Computed values

Task: estimate the r2SCAN+rVV10 result for the reaction Si-H + H2 → Si-H + H2 of one molecule with one Si-H bond in silicon-rich amorphous SiN:H network in which H makes up 13% of the atoms (Si52N56H16 cell) (at one 1.5 Å bond picked for a low transition state, with the attacked Si bonded to 1 H, 1 N and 2 Si, and the leaving H to 1 Si, with the molecule beside it, before it reacts) (remark: the glass is a bond-switching model).
Answer: separation between the Si under attack and the departing H 1.50 Å, Si(attacked)–H(attacking, from the molecule) distance 2.35 Å, interatomic distance between the reacting molecule's attacking H and the migrating H 0.76 Å and H···H separation (leaving atom to transferred atom) 1.72 Å

Q: What does r2SCAN+rVV10 give for the reaction Si-H + HCl → Si-Cl + H2 of one molecule with one Si-H bond in hydrogenated amorphous Si network (H12Si108) in which 10% of the atoms are H (at one 1.49 Å bond picked for a low transition state, with the attacked Si bonded to H at 1.49, Si at 2.34, Si at 2.36 and Si at 2.37 Å, and the leaving H to 1 Si, with the molecule beside it, before it reacts) (remark: a learned potential made the glass)?
A: The separation between the Si under attack and the departing H is 1.50 Å, the distance of the molecule's chlorine atom from the attacked silicon atom is 4.85 Å, the Cl–H distance (Cl from the molecule, H the transferred atom) is 1.30 Å and the H···H separation (leaving atom to transferred atom) is 2.95 Å.